Computed values

Au_Se in free-standing monolayer 2H-WSe2 by rev-vdW-DF2 (remark: a lower bound, as the guest's own compounds aren't counted; not checked against measurements) => formation energy of the neutral defect under W-rich conditions, with μ_Au referenced to fcc Au 2.47 eV, formation energy of the neutral defect under Se-rich conditions, with μ_Au referenced to fcc Au 3.21 eV
the gas-phase reaction BH(NMe2)2 → BH(NMe2) + NMe2 by a collision-limit estimate on CCSD(T)//PBE0-D3(BJ) (remark: not checked against measurements) => log₁₀ of the upper-bound high-pressure-limit rate coefficient in s⁻¹ at 200 °C -31.7, log₁₀ of the upper-bound high-pressure-limit rate coefficient in s⁻¹ at 300 °C -22.7, log₁₀ of the upper-bound high-pressure-limit rate coefficient in s⁻¹ at 400 °C -16.3
the reaction NH3* + F* → NH2* + HF* on Rh(111) by harmonic transition-state theory on rev-vdW-DF2 (remark: this method missed its lab check on barriers) => log10 of the reverse reaction rate per site in s⁻¹ at unit coverages and 300 °C 8.7
La-substituted polar orthorhombic Hf0.5Zr0.5O2 with La on 6.25% of cation sites and 1.56% of the O sites vacant to compensate it, no applied stress, Hf15Zr15La2O63 quasirandom supercell (one configuration), homogeneous reversal via polar-spacer layer interchange by HSE06 on r2SCAN+rVV10 geometries => calculated energy band gap (at the transition state) 5.2 eV